Computed values

VRuCoGa(110) [F-43m, no. 216] (8.2 Å thick) was studied in DFT-PBEsol, where its density of states within about 0.2 eV of the Fermi level equals 0.680 states/eV per atom and its largest spin moment on one atom equals 0.000 μB.
Ti8AlSb2(100) [C2/m, no. 12] (13.3 Å thick) was studied in DFT-HSE06, where its density of states within about 0.2 eV of the Fermi level equals 0.786 states/eV per atom.
SrPd2InSi [P4/nmm, no. 129] was studied in r2SCAN+SOC, where its density of states within about 0.2 eV of the Fermi level equals 0.545 states/eV per atom.
Within DFT-PBEsol, MgScAu2 [Fm-3m, no. 225] is found to have a density of states within about 0.2 eV of the Fermi level of 0.508 states/eV per atom and a mean Fermi velocity of 7.297 10⁵ m/s.
FeCo3Ga2 [P4/mmm] was studied in SCAN+rVV10, where its density of states within about 0.2 eV of the Fermi level equals 0.344 states/eV per atom, its spin polarisation near the Fermi level equals 31.77 % and its largest spin moment on one atom equals 2.957 μB.
A (101)-cut slab of Mn2Co4Ga2C (film thickness ~8 Å, plane indexed on the ordered lattice, Rh replacing the outermost Co atoms) was studied in DFT-r2SCAN, where its density of states within about 0.2 eV of the Fermi level equals 0.441 states/eV per atom, its spin polarisation near the Fermi level equals -10.83 % and its largest spin moment on one atom equals 3.488 μB.
RuRh3(0001) [P63/mmc, no. 194] (8.6 Å thick) was studied in DFT-HSE06, where its density of states within about 0.2 eV of the Fermi level equals 1.010 states/eV per atom.
Within DFT-PBEsol, Au2Cu3InSn6(10-10) [P-3m1, no. 164] (11.2 Å thick) is found to have a density of states within about 0.2 eV of the Fermi level of 0.397 states/eV per atom.
Ti2V2Ir [I4/mmm, no. 139] was studied in mBEEF, where its density of states within about 0.2 eV of the Fermi level equals 0.976 states/eV per atom.
TiNbMoCo(100) [Imm2, no. 44] (9.6 Å thick) was studied in DFT-HSE06, where its density of states within about 0.2 eV of the Fermi level equals 0.628 states/eV per atom.
SrPtZn [P63/mmc, no. 194] was studied in vdW-DF2, where its density of states within about 0.2 eV of the Fermi level equals 0.366 states/eV per atom.
A (100)-cut slab of TaWAu (~8 Å thick, outermost Au replaced by Cu) was studied in DFT-PBEsol, where its density of states within about 0.2 eV of the Fermi level equals 0.753 states/eV per atom.
Within DFT-PBEsol, a (311)-cut slab of IrSn2 (around 8 Å in thickness) is found to have a density of states within about 0.2 eV of the Fermi level of 0.756 states/eV per atom.
Co2GaGe2(0001) [P-3m1, no. 164] (18.9 Å thick) was studied in DFT-PBEsol, where its density of states within about 0.2 eV of the Fermi level equals 0.393 states/eV per atom.
The (101) surface of SrCu4Sn2 [I4/mcm] (14.0 Å film) was studied in SOGGA, where its density of states within about 0.2 eV of the Fermi level equals 0.364 states/eV per atom.
Within LDA+U, neodymium tritelluride [Cmcm, no. 63] (remark: doubtful: the run may have ended in a false, metastable or unconverged electronic or spin state) is found to have a density of states within about 0.2 eV of the Fermi level of 1.371 states/eV per atom, a spin polarisation near the Fermi level of 62.44 % and a largest spin moment on one atom of 3.243 μB.
Within DFT-PBEsol, YScPt2(110) [Fm-3m, no. 225] (7.1 Å thick) is found to have a density of states within about 0.2 eV of the Fermi level of 0.662 states/eV per atom.
Within MS-B86bl, WFePt2(100) [I4/mmm, no. 139] (7.5 Å thick) is found to have a density of states within about 0.2 eV of the Fermi level of 0.628 states/eV per atom, a spin polarisation near the Fermi level of -28.12 % and a largest spin moment on one atom of 2.762 μB.
Within DFT-r2SCAN, TaCo6Si6(10-11) [P6/mmm, no. 191] (10.9 Å thick) is found to have a density of states within about 0.2 eV of the Fermi level of 0.545 states/eV per atom.
TaCoCuAl(110) [P4mm, no. 99] (9.9 Å thick) was studied in DFT (LDA), where its density of states within about 0.2 eV of the Fermi level equals 0.678 states/eV per atom.
Within WC, AuCu2NiSn2(100) [C2/m, no. 12] (6.5 Å thick) (remark: doubtful) is found to have a density of states within about 0.2 eV of the Fermi level of 0.615 states/eV per atom.
Within DFT-r2SCAN, Mg2Cu(010) [Fddd, no. 70] (4.5 Å thick) is found to have a density of states within about 0.2 eV of the Fermi level of 0.484 states/eV per atom.
Within N12, anti-rutile dititanium nitride is found to have a density of states within about 0.2 eV of the Fermi level of 0.502 states/eV per atom.
Within DFT-PBEsol, ZrNiSi [Imm2] is found to have a density of states within about 0.2 eV of the Fermi level of 0.656 states/eV per atom, a shear modulus (Hill average) of 98.60 GPa, a Young's modulus (Hill average) of 247.7 GPa, a Poisson's ratio (Hill average) of 0.256, a longitudinal speed of sound in a polycrystal of 6.696 km/s and a transverse speed of sound in a polycrystal of 3.835 km/s.